- cubic diamond (C), substitutional N dopant paired with a substitutional B dopant ($\mathrm{N_{C}}$–$\mathrm{B_{C}}$), charge -1, spin 1/2, about Cs symmetry, nucleus: C with 4 C at 1.48 to 1.55 Å, 1.48 Å from the atom with the most spin, mean of 2 alike: HSE06 ¹³C Fermi contact term a -23.7 MHz, ¹³C anisotropic hyperfine parameter b (A∥ = a + 2b) 0.84 MHz, spin density integrated over the atom's Voronoi cell -0.003 electrons, N$_s$↑ − N$_s$↓ in the atom's PAW sphere -0.004 electrons, p-orbital spin population in the atom's PAW sphere -0.016 electrons
- 4H-SiC (P63mc), Be on Si's site next to Ti on Si's site, 4H polytype, charge -1, spin 1/2, on the hexagonal site of Si and the quasi-cubic site of Si, about C1 symmetry, nucleus: C with 4 Si at 1.88 to 1.90 Å, 2.96 Å from the atom with the most spin: DD-PBE0 on HSE06 geometries ¹³C Fermi contact term a 11.3 MHz, ¹³C anisotropic hyperfine parameter b (A∥ = a + 2b) 4.65 MHz, spin density integrated over the atom's Voronoi cell 0.042 electrons